First-principles data

| Formula | Space group | Theory | Density of states within about 0.2 eV of the Fermi level [states/eV per atom] |
|---|---|---|---|
| monoclinic WMoRu3Co3 | Pm, No. 6 | r2SCAN | 0.601 |